Crystal; Symmetry; Functional; Remark; Result
cubic TiCoSb(110)/cubic MgO(100) heterojunction, coincidence cell 2; -; r2SCAN+rVV10 with HSE06 band edges; -; "ΔEv (TiCoSb relative to MgO) 3.48 eV; ΔEc (TiCoSb relative to MgO) -1.81 eV"
film of orthorhombic CoB(210) on hexagonal WSe₂(0001); -; r2SCAN+rVV10 with HSE06 band edges; this method failed a lab check: a barrier's change between two metals on one substrate; "n-type SBH 0.646 eV; p-type SBH 0.770 eV"
Fm-3m TiN(100) on F-43m YNiBi(100); -; r2SCAN+rVV10; this method failed a lab check: work of separation; ideal work of separation (W_sep) 1.66 J/m^2
W3Nb on amorphous Al2O3; -; r2SCAN meta-GGA; a learned potential made the glass; "work function Φ of the detached electrode 3.90 eV; unrelaxed interfacial separation energy per unit area 2.87 J/m^2"
Fm-3m Pb(110) on Cmc21 Ag2GeS3(100); -; r2SCAN+rVV10; this method failed a lab check: work of separation; ideal work of separation (W_sep) 0.452 J/m^2
cubic Cu₂O(111) with an orthorhombic FeAs₂(010) overlayer; -; r2SCAN+rVV10; -; "ideal work of separation (W_sep) 1.73 J/m^2; closest atomic contact across the interface 2.07 angstrom; interface dipole potential 0.377 eV"
Fe₃Ir; P4/mmm; r2SCAN meta-GGA; -; total magnetic moment per atom 2.40 Bohr magnetons per atom
P-3m1 Pr2O3(0001) on Fm-3m TbN(100); -; r2SCAN+rVV10 with HSE06 band edges; 4f levels left out; "ΔEv (Pr₂O₃ relative to TbN) -2.30 eV; ΔEc (Pr₂O₃ relative to TbN) 2.17 eV"
cubic InP(110)/trigonal SiO₂(011̄1) heterojunction; -; r2SCAN+rVV10 with HSE06 band edges; -; "ΔEv (InP relative to SiO₂) 3.20 eV; ΔEc (InP relative to SiO₂) -3.28 eV"
trigonal Cs₂PtC₂(101̄0) with a cubic TbZn(111) overlayer; -; r2SCAN+rVV10; -; "closest atomic contact across the interface 2.51 angstrom; interface dipole potential 2.29 eV"
cubic RuAl(111) with a trigonal PtSe₂(0001) overlayer; -; r2SCAN+rVV10; -; "ideal work of separation (W_sep) 1.92 J/m^2; closest atomic contact across the interface 2.29 angstrom; Φ(PtSe₂) − Φ(RuAl) 0.239 eV"
P-3m1 SiTe2(01-11) on Pnnm CrB4(101); -; r2SCAN+rVV10; -; "ideal work of separation (W_sep) 1.27 J/m^2; closest atomic contact across the interface 2.04 angstrom; Φ(SiTe₂) − Φ(CrB₄) -1.16 eV"